Computed values

LiNiGa2 [Fm-3m, #225] by r²SCAN+rVV10, for the best-conducting or the mean polarisation (remark: above a zero of ε1 at 1.76 eV that is too damped to count) => E_pl of the lowest plasmon mode (best-conducting or average polarization) 14.38 eV
SrIn2P2 [P6_3/mmc, #194] by DFT-r2SCAN => ε_elec from r2SCAN 9.95
Os4Te3Se5 [P1] by r²SCAN+rVV10 => net magnetic moment μ 0.00 μ_B/atom
MnFe6Co2 [C2/m, #12], (51-1) face by DFT-r2SCAN => E_surf 2.42 J/m²
BeSb2 [I4_1/amd, #141] by DFT-r2SCAN => formation energy from the elements -0.01 eV/atom
C15 Laves phase BaPd2 [Fd-3m, #227] by r²SCAN+rVV10 => G-modulus 30 GPa, Young's modulus 80 GPa
CaLuTaN3 [C2/m], (131) surface by DFT-r2SCAN => E_surf 1.05 J/m²
Rb2TiAl2P4 [P4_2/mcm, #132] by r²SCAN+rVV10 => formation energy from the elements -0.78 eV/atom
CuTe3 [Im-3m] by G₀W₀@r²SCAN => inelastic lifetime τ of 2 eV electrons in the G0W0 approximation 8.5 fs, electron IMFP at 2 eV (G0W0) 11.1 nm, electron IMFP at 5 eV (G0W0) 3.7 nm, τ_h at 2 eV (G₀W₀) 3.3 fs, G0W0 hole inelastic mean free path at 2 eV 0.6 nm
Sr3Nb4O8Te [C2/m] by DFT-PBEsol => net magnetic moment μ 0.00 μ_B/atom
InRhS3 [R3c, #161] by r²SCAN+rVV10 => formation energy from the elements -0.62 eV/atom
Ga6Sn2GeSe9 [P31m, #157] by an independent-particle absorption spectrum (r²SCAN+rVV10, shifted to HSE06's gap) => theoretical offset of the absorption edge above E_g 0.42 eV, Δn(589 nm) 0.095, refractive index at 589 nm 3.07
Pd6Zn7 [Immm, #71] by DFT-r2SCAN => D_calc 10.06 g/cm³, energy above the lowest-energy combination of other phases 8 meV per atom, cohesive energy 3.24 eV/atom, DOS at the Fermi level 0.25 per eV per atom
Sc3NbN4 [P6_3/mmc, #194] by DFT-r2SCAN => formation energy from the elements -2.03 eV/atom
Cs2TeSe2 [Cmc21], (021) surface by r²SCAN+rVV10 => E_surf 0.28 J/m²
hauerite (MnS2), (210) face by DFT-r2SCAN (remark: may be polar) => E_surf 0.56 J/m²